| compound | symmetry | system | functional | remark | result |
|---|---|---|---|---|---|
| Mo3Fe3N | Fd-3m | neutral vacancy on the iron sublattice (6-fold site), 28-atom cell | DFT (PBE) | not the ground state | density of states within about 0.4 eV of the Fermi level 1.027 states/eV per atom; spin polarisation near the Fermi level 6.51 %; net spin moment of the cell 19.01 μB; largest spin moment on one atom 1.818 μB |
| Nb2AlC MAX phase | P63/mmc | substitutional boron on the carbon site, 25% B | DFT (PBE) | - | density of states within about 0.4 eV of the Fermi level 0.375 states/eV per atom |